First-principles data

Q: What does DFT-r2SCAN give for Ga2AuY5 (space group I4/mcm)?
A: The 4d-projected local density of states at the Fermi level per eV per yttrium atom is 0.81, the 5d-projected local density of states at the Fermi level per eV per gold atom is 0.045, the 4s-projected local density of states at the Fermi level per eV per gallium atom is 0.014 and the 4p-projected local density of states at the Fermi level per eV per gallium atom is 0.19.

Q: What does DFT-r2SCAN give for ReYB4 (space group Pbam)?
A: The 4d-projected local density of states at the Fermi level per eV per yttrium atom is 0.27, the 5d-projected local density of states at the Fermi level per eV per rhenium atom is 0.89 and the 2p-projected local density of states at the Fermi level per eV per boron atom is 0.083.

Q: What does DFT-r2SCAN give for Al5CoMg (space group P4/mmm)?
A: The 3d-projected local density of states at the Fermi level per eV per cobalt atom is 0.65 and the 3p-projected local density of states at the Fermi level per eV per aluminum atom is 0.24.

Q: What does DFT-r2SCAN give for Sn2Zn3Rh2 (space group P63/mmc)?
A: The 4d-projected local density of states at the Fermi level per eV per rhodium atom is 0.49, the 3d-projected local density of states at the Fermi level per eV per zinc atom is 0.011, the 5s-projected local density of states at the Fermi level per eV per tin atom is 0.074 and the 5p-projected local density of states at the Fermi level per eV per tin atom is 0.52.

Q: What does DFT-r2SCAN give for Pt4Fe3W2 (space group C2/m)?
A: The 5d-projected local density of states at the Fermi level per eV per tungsten atom is 0.39, the 3d-projected local density of states at the Fermi level per eV per iron atom is 0.51 and the 5d-projected local density of states at the Fermi level per eV per platinum atom is 0.19.

Task: estimate the DFT-r2SCAN result for Ru4Cr9 (space group R-3m).
Answer: 3d-projected local density of states at the Fermi level per eV per chromium atom 0.73 and 4d-projected local density of states at the Fermi level per eV per ruthenium atom 0.69

Task: estimate the DFT-r2SCAN result for Sn3MoTi12 (space group Pmmm).
Answer: 3d-projected local density of states at the Fermi level per eV per titanium atom 0.79, 4d-projected local density of states at the Fermi level per eV per molybdenum atom 0.46, 5s-projected local density of states at the Fermi level per eV per tin atom 0.012 and 5p-projected local density of states at the Fermi level per eV per tin atom 0.15

Q: What does DFT-r2SCAN give for GaHf4Sb (space group P4/mcc)?
A: The 5d-projected local density of states at the Fermi level per eV per hafnium atom is 0.49, the 4s-projected local density of states at the Fermi level per eV per gallium atom is 0.007, the 4p-projected local density of states at the Fermi level per eV per gallium atom is 0.15, the 5s-projected local density of states at the Fermi level per eV per antimony atom is 0.010 and the 5p-projected local density of states at the Fermi level per eV per antimony atom is 0.061.